Simulation summary

Formula, Functional, Result
R-3m GeSb2Te4(0001) on R-3 CaPdF6(01-12), r2SCAN+rVV10 with HSE06 band edges, valence band discontinuity ΔE_v (positive if higher in GeSb2Te4) 4.09 eV; conduction band discontinuity ΔE_c (positive if higher in GeSb2Te4) -0.118 eV
cubic HoTe(100)/cubic Al(100) interface, r2SCAN+rVV10, work of separation (WoS) 1.17 J/m²; shortest interfacial contact distance 2.91 angstrom; contact potential difference Φ(HoTe) − Φ(Al) -0.933 eV